First-principles data

CrNa$_2$O$_8$V$_3$ in P1, triclinic
functional: PBE+U
lattice parameter a: 5.988 Å
cell length b: 5.994 Å
c-axis length: 6.351 Å

GdNiIrGe2 in P4/nmm
functional: PBE+U
lattice parameter a: 4.262 Å
c-axis length: 9.707 Å

S$_4$TiZr in P$\bar{4}$m2, tetragonal
functional: DFT-LDA
lattice parameter a: 4.244 Å
c-axis length: 6.137 Å
crystal density: 4.015 g/cm³
mean NN distance: 2.459 Å
minimum first-shell distance around Ti: 2.424 Å
distance from Ti to its farthest first-shell neighbor: 2.424 Å

Pb2NiN2 in I4/mmm
functional: GGA-PBEsol
lattice parameter a: 3.787 Å
c-axis length: 11.67 Å
crystal density: 9.944 g/cm³
mean NN distance: 2.007 Å

CuAuBrI in Pmm2, at 4.5 GPa
functional: GGA-PBEsol
lattice parameter a: 4.067 Å
cell length b: 4.117 Å
c-axis length: 5.987 Å
crystal density: 7.742 g/cm³
mean NN distance: 2.472 Å
minimum first-shell distance around Cu: 2.388 Å

NiAuMg2 in P4/mmm, +0.5% biaxial strain in the (110) plane
functional: GGA-PBE
lattice parameter a: 4.414 Å
c-axis length: 3.332 Å
crystal density: 7.783 g/cm³
mean NN distance: 2.765 Å
minimum first-shell distance around Mg: 2.765 Å
distance from Mg to its farthest first-shell neighbor: 3.332 Å

Pb2SnTiO6 in P4/mmm, at 4 GPa
functional: GGA-PBEsol
lattice parameter a: 3.981 Å
c-axis length: 7.912 Å
crystal density: 8.967 g/cm³
mean NN distance: 2.117 Å
minimum first-shell distance around O: 1.905 Å
distance from O to its farthest first-shell neighbor: 2.051 Å

Na2La2SbCl5 in I4/mmm, at 8 GPa
functional: PBE+D3(BJ)
lattice parameter a: 5.690 Å
c-axis length: 16.44 Å
crystal density: 3.885 g/cm³
mean NN distance: 2.755 Å
minimum first-shell distance around Na: 2.937 Å
distance from Na to its farthest first-shell neighbor: 3.394 Å

HfSi$_8$Ti$_2$Zr in Amm2, orthorhombic, -2% biaxial strain in the (001) plane
functional: r²SCAN
lattice parameter a: 7.073 Å
cell length b: 3.526 Å
c-axis length: 14.40 Å
crystal density: 5.456 g/cm³
mean NN distance: 2.487 Å
minimum first-shell distance around Ti: 2.562 Å

CaCl$_4$Mg in C2/m, monoclinic, +2% uniaxial strain along [010]
functional: PBE+D3(BJ)
lattice parameter a: 13.33 Å
cell length b: 3.913 Å
c-axis length: 6.675 Å
crystal density: 2.277 g/cm³
mean NN distance: 2.556 Å
minimum first-shell distance around Cl: 2.485 Å

CoFe$_2$Pd$_5$ in P4/mmm, tetragonal
functional: GGA-PBEsol
lattice parameter a: 5.355 Å
c-axis length: 3.756 Å
crystal density: 10.84 g/cm³
mean NN distance: 2.648 Å
minimum first-shell distance around Co: 2.644 Å
distance from Co to its farthest first-shell neighbor: 2.678 Å

Fe2Pt3Ni in P2/m
functional: GGA-PBE
lattice parameter a: 4.617 Å
cell length b: 2.726 Å
c-axis length: 6.594 Å
crystal density: 15.13 g/cm³
mean NN distance: 2.666 Å
lattice parameter β (conventional cell): 91.85 deg

Al$_8$Co$_4$Hf in I4/mmm, tetragonal
functional: GGA-PBEsol
lattice parameter a: 8.360 Å
c-axis length: 5.016 Å
crystal density: 5.968 g/cm³
mean NN distance: 2.506 Å

cubic perovskite BaO$_3$Ti
functional: GGA-PBE
lattice parameter a: 4.021 Å
crystal density: 5.954 g/cm³
mean NN distance: 2.177 Å
minimum first-shell distance around Ti: 2.011 Å
distance from Ti to its farthest first-shell neighbor: 2.011 Å
experimental value: a = 4.012 Å (cubic perovskite, cubic phase, stable above 393 K), density = 6.02 g/cm³ (cubic)

MoS$_8$W$_3$ in P$\bar{6}$m2, hexagonal, +1.2% biaxial strain in the (0001) plane
functional: PBE+D3(BJ)
lattice parameter a: 3.190 Å
c-axis length: 24.13 Å
crystal density: 7.057 g/cm³
mean NN distance: 2.413 Å
minimum first-shell distance around Mo: 2.408 Å
distance from Mo to its farthest first-shell neighbor: 2.408 Å

Hf$_3$N$_4$Zr in C2/m, monoclinic, -1% biaxial strain in the (010) plane
functional: GGA-PBE
lattice parameter a: 10.57 Å
cell length b: 3.236 Å
c-axis length: 5.523 Å
crystal density: 12.18 g/cm³
mean NN distance: 2.245 Å
minimum first-shell distance around N: 2.233 Å